Computed values

Task: estimate the HSE06 hybrid DFT result for the orthorhombic TiRuO4(010) surface [Cmmm] (13.3 Å thick layer).
Answer: net moment 0.33 μB/atom